formula & symmetry & system & method & remark & result \\
\hline
amorphous mixed oxide of indium, gallium and zinc in the atomic proportions 2:1:3 & - & Zn atom (bonded to 4 O at 1.90 to 2.10 Å), defect-free, quenched sample 4 & HSE06 on r2SCAN geometries & such values missed their lab check; a learned potential made the glass & ⁶⁷Zn quadrupole coupling C_Q (eQV_zz/h) -27.5 MHz \\
beta-Ga$_{2}$O$_{3}$ & No. 12 & substitutional Ca impurity at the Ga site, charge +1, spin 1, on the Ga site with 6 O at a mean 2.00 Å, about C1 symmetry, nucleus: Ga with 4 O at 1.81 to 1.88 Å, 4.99 Å from the atom with the most spin & HSE06 & - & ⁶⁹Ga nuclear quadrupole coupling eQV_zz/h 33.9 MHz; asymmetry of the EFG tensor 0.69; spin density integrated over the atom's Voronoi cell -0.004 electrons; net s-electron spin within the atom's projector augmented-wave sphere -0.003 electrons; PAW-sphere p spin population of the atom -0.006 electrons; N$_{d}$↑ − N$_{d}$↓ in the atom's PAW sphere 0.003 electrons \\
interstitially incorporated Ni in amorphous GeS$_{2}$ & - & charge -1, mean over cells' lowest sites & r2SCAN & a learned potential made the glass; the guest binds to a flaw of the glass in some cells & QTAIM charge of Ni 0.54 e; total magnetic moment 1 μB \\
near-interfacial oxygen vacancy in the SiO$_{2}$/GaN(1-100) system & - & 0.7 Å into the amorphous SiO2 from interface 1, total charge 0, reaction: the O vacancy + H2 → 2 H on its cations & RPBE & one path at one site in one model; an end point may not be fully relaxed; not checked against measurements & E$_{IS}$ − E(site⁰) − E(H$_{2}$, gas) 0.62 eV \\
bare NiSi(010), in the setting Pnma, whose b is the shortest axis & - & C atom (bonded to 3 H and C) of intact adsorbed BuSH, coverage 0.89 per nm² & r2SCAN on r2SCAN+rVV10 geometries & the thin slab distorts; the surface is metastable, as it has a lower form; at best metastable, as a reacted form is lower; the hole is probably overscreened in this small cell & Q$_{Bader}$ of C (final state, incl. core-hole charge) -1.11 e; change in adsorbate Bader electron population from the ground state to the core-hole state (overestimates electron transfer) 0.30 \\
bare Ni(111) & - & reaction N2H4 → NH2* + NH2* (dissociative adsorption), 0.83 nm² cell & rev-vdW-DF2//r2SCAN+rVV10 & r2SCAN+rVV10 missed its lab check on barriers & energy barrier measured from the adsorbed state 0.52 eV; energy of the transition state above the separated reactants -0.72 eV; activation energy for the back reaction 1.91 eV \\
the gas-phase abstraction MoH2Cp2 + F → MoHCp2 + HF & - & - & r2SCAN-D4//ωB97X-D3(BJ) & the same calculation in ωB97M-V missed its lab check on transition metals' reaction enthalpies & molar reaction enthalpy Δ$_{r}$H at T = 298 K -274.8 kJ/mol \\
Co at the Σ9 (111)/(-1-15)[1-10] asymmetric tilt grain boundary in fcc Cu & - & substituting for Cu, 1.0 solute atoms per nm² & LDA + Landauer transport & the same calculation in r2SCAN missed its lab check on pure metals' clean boundaries; a lower structure may exist; the solute hardly binds there; the solute's site lies off the boundary plane; what a magnetic solute adds depends strongly on the functional; may not be converged & spin-up resistance-area product 0.318 fΩ m²; spin-down channel area-specific resistance 0.627 fΩ m² \\
A-La$_{2}$O$_{3}$ & - & substitutional vanadium impurity at the La site, charge +1, spin 1/2, about Cs symmetry, nucleus: V with 4 O at 1.77 to 1.86 Å, part of the defect and with the most spin & DD-PBE0 on HSE06 geometries & - & spin density integrated over the atom's Voronoi cell 0.940 electrons \\
AlN(10-10) surface terminated by one NH$_{2}$ per top-layer Al and one H per top-layer N & - & reaction N-H* + N-AlCl2* → (N)2AlCl* + HCl (later ligand exchange; following N-H* + AlCl3 → N-AlCl2* + HCl; the grafted Al is bonded to one N and two NH2 of the surface), 0.93 nm² cell & rev-vdW-DF2//r2SCAN+rVV10 & r2SCAN+rVV10 missed its lab check on barriers; may be largely strain; other bonds change too; the path ends above the lowest product, and the step's own rise may be far lower; the saddle may be that of another motion & overall kinetic barrier for reaction and desorption (largest cumulative climb between any state and a later one) 2.89 eV \\
amorphous mixed oxide of indium, gallium and zinc in the atomic proportions 10:1:1 & - & O atom (bonded to 3 In and 1 Zn; 3.67 Å from the defect) at an O vacancy (charge +2; the missing O was bonded to 3 In; nearest metals In at 1.8 Å, In at 2.4 Å, In at 2.5 Å, In at 3.2 Å and In at 3.3 Å) & r2SCAN & such values missed their lab check; a learned potential made the glass & electric quadrupole coupling constant C_Q of the O-17 nucleus 3.60 MHz; asymmetry η$_{Q}$ of the quadrupole coupling tensor 0.10 \\
reaction Ru(C2H5)Cp(CO)2* → Ru(cyclo[CCHCHCHCH])(C2H5)(CO)2* + H* on Ru(10-15) precovered with 8.9 O per nm² & - & 1.69 nm² cell & harmonic transition-state theory on RPBE//rev-vdW-DF2 & the layer rearranges into a higher form than its reference, and a lower one may exist; the layer has a lower arrangement that the search missed; the search may have missed a lower arrangement of the layer; may be too fast, as any rise to the separated fragments isn't counted & log10 of the forward rate constant in s⁻¹ at 200 °C 5.1; log10 of the forward rate constant in s⁻¹ at 300 °C 6.6; log10 of the forward rate constant in s⁻¹ at 400 °C 7.6 \\
surface step Hf(NH$_{2}$)Br* + H* → Hf(NH$_{2}$)* + HBr* on the Hf/N-terminated (100) face of HfN & - & - & harmonic transition-state theory on optB88-vdW//rev-vdW-DF2 & the same calculation in rev-vdW-DF2 missed its lab check on barriers; freeing the products takes more than this barrier; the path's real top is probably higher; probably too high; only an estimate, as no saddle converged; a reactant or product has no intact minimum & log10 of the forward rate constant in s⁻¹ at 200 °C, per site at unit coverages -23.5; log10 of the forward rate constant in s⁻¹ at 300 °C, per site at unit coverages -16.8; log10 of the forward rate constant in s⁻¹ at 400 °C, per site at unit coverages -12.2 \\
the aqueous cleavage of the Si-N bond of Si(NHSiH3)2F-NHSiH3 (a cluster model of silicon nitride) by HF with H3O⁺ & - & 3 further explicit waters, etchant at 1 mol/L, its parts already together, associative path & r2SCAN-D4/SMD//B3LYP-D4 & this method missed its lab check & G(INT2, adduct) − G(separated reactants) at 25 °C -17.8 kJ/mol \\
amorphous-phase Hf$_{2}$Si$_{2}$O$_{5}$N$_{2}$ & - & reaction Si-O + H2 → Si-H + H-O of one molecule with one Si-O bond, at one 1.59 Å bond picked as typical, with the attacked Si bonded to 2 O and 2 N, and the leaving O to 1 Si and 1 Hf at an angle of 171° to the bond & rev-vdW-DF2 on r2SCAN+rVV10 geometries & barely checked against measurements; a learned potential made the glass; other bonds change too; probably about 0.2 eV too low, to judge by coupled cluster on molecules; the search is unsure in glasses with a metal; the attacked bond doesn't fully break & relative TS energy ΔE$_{TS}$ (w.r.t. the gas-phase reactant and guest-free glass) 2.38 eV; activation energy relative to the molecule's lowest-energy state next to the bond 2.63 eV \\
c-AsB & - & substitutional C impurity at the As site adjacent to As on the B site, charge -1, atom: C with 3 B at 1.63 to 1.68 Å and 1 As at 2.16 Å, part of the defect & r2SCAN ΔSCF & such values missed their lab check; one k-point can split like atoms by about 0.3 eV; less sure, as charge may have moved towards the hole & C 1s core-level binding energy shift relative to substitutional C on the As site in charge state -1 -0.90 eV; core-hole screening contribution to the C 1s binding-energy shift with respect to substitutional C_As with charge -1 -0.65 eV \\
rutile O$_{2}$Ti & - & substitutional Pt impurity at the Ti site, charge -2 & r2SCAN & such values missed their lab check, which had only other elements; the ground state's spin is unsure & ΔE$_{B}$(Ti 2p) relative to the perfect crystal (initial state, mean of 2 atoms 3.0 Å from the defect centre) -0.22 eV; ΔE$_{B}$(Ti 2p) relative to the perfect crystal (initial state, mean of 4 atoms 3.6 Å from the defect centre) -0.56 eV \\
α-Al2O3 & R-3c & interstitial Ta, net spin 1 μB at charge +4 and 0 μB at charge +3 & HSE06 & the same atoms are lower as another defect; an unsure charge correction; such energies were too low in their lab check & vertical PL energy, conduction band electron captured by the defect at q = +4 2.00 eV; vertical photoionization energy for electron emission from charge state +3 5.90 eV; E$_{em}$^vert (h⁺ capture, initial q = +3) 2.21 eV; vertical excitation energy from the VBM to the defect level, initial charge state +4 6.12 eV \\
ferroelectric LiO$_{3}$Ta & - & Au interstitial defect & r2SCAN & the guest may have taken a host atom's site; this charge state isn't settled & QTAIM charge of the Au atom with the defect in the +3 charge state 1.20 e \\
HfO2 & Pca21 & N on O's site, on the O site with 3 Hf neighbours at a mean 2.10 Å, net spin 1 μB at charge +4 and 0 μB at charge +3 & HISS & it has rearranged away from the named sites; one charge is never the lowest (negative U); such values missed their lab check & reorganisation energy λ for q = +4, starting at the q = +3 equilibrium geometry 1.49 eV; Huang–Rhys factor in charge state +4, starting from the geometry of charge state +3 38; ħΩ (charge +4, +4/+3 configuration coordinate) 35 meV; reorganisation energy λ for q = +3, starting at the q = +4 equilibrium geometry 1.53 eV; Huang–Rhys factor in charge state +3, starting from the geometry of charge state +4 40; ħΩ (charge +3, +4/+3 configuration coordinate) 34 meV \\
gaseous Ti(vinyl)(NMe2)2 & - & name: bis(dimethylamido)(vinyl)titanium & ωB97M-V//ωB97X-D3(BJ) & not checked against measurements & IE_ad 5.89 eV \\
the reaction AlH(CH3)Cl* → Al(CH3)Cl* + H* on Al/Cu-terminated θ-CuAl2(101) & - & - & rev-vdW-DF2 & this method puts whole depositions too far uphill & surface reaction energy ΔE, each adsorbate in its own cell -0.11 eV \\
SiH$_{2}$Cl$_{2}$ adsorbate on the silicon-terminated (10-12) face of TaSi$_{2}$ already covered by 11.8 additional silicon atoms per square nanometer & - & 1.53 nm² cell & rev-vdW-DF2 & - & q$_{ads}$ (Bader) -0.07 e; adsorption-induced work function shift Δφ 0.08 eV; highest harmonic vibrational frequency of the adsorbate 2210 cm^-1 \\
unsupported 8-cation-layer Hf$_{0.5}$Zr$_{0.5}$O$_{2}$ (100) slab cleaved from the tetragonal P42/nmc phase & - & indexed on a 3.6 × 3.6 × 5.2 Å cell, Hf and Zr in alternate planes, with 3 NH3 taken up on each face per 37 Å² cell & one-shot HSE06 on r2SCAN+rVV10 orbitals and geometries & this method missed its lab check; some molecules are loosely bound and turn easily; sensitive to the arrangement of H; the k-mesh can miss a band edge & ionization energy (IE) from the bulk VBM to the mean vacuum level of the two faces 6.21 eV \\